Compound & System & Functional & Remark & Result \\
\hline
H-covered Si(110) & reaction SnCl2(g) + H* → SnHCl2* (insertion in a surface bond) at a surface Si atom, 1.25 nm² cell & HSE06-D3(BJ)//r2SCAN+rVV10 with a ωB97M-V cluster correction & not checked against measurements & initial-state adsorption energy ΔE$_{ads}$ (negative if energetically favourable) -0.65 eV; energy of reaction from isolated reactants to product -0.53 eV \\
α-cristobalite SiO$_{2}$ cut along the (101) plane and hydroxylated to 4.9 Q³ Si–OH groups per nm² & etch step (*O)3SiH + HF(g) → (*O)3SiF + H2(g) (HF replacing H), 1.63 nm² cell & HSE06-D3(BJ)//r2SCAN+rVV10 & not checked against measurements & binding energy of the reactant to the surface (negative if bound) -0.64 eV; ΔE (separated reactants → separated products) -1.30 eV; ΔE$_{rxn}$ from isolated reactants to adsorbed products (before desorption) -1.38 eV; desorption energy of the gas-phase product 0.08 eV \\